Simulation summary

Formula & Method & Trap energy measured from the top of the valence band [eV] & log₁₀ of the hole capture coefficient C$_p$ [cm³/s] & Peak temperature in the DLTS spectrum [K] & C$_n$,rad [10⁻¹³ cm³/s] \\
\hline
Sr center in Al$_{16}$Ga$_{17}$In$_3$N$_{36}$ & VASP (PBE+U) & 1.195 & -9.79 & 631 & 0.0625 \\
Ca center in Al$_6$Ga$_{30}$N$_{36}$ & VASP (PBE+U) & 0.7997 & -5.93 & 349 & 0.165 \\